Computed values

At the PET-OMat-S (machine-learned potential) level, Rb2AuBi in Cmcm shows a volume of 41.5 A^3/atom.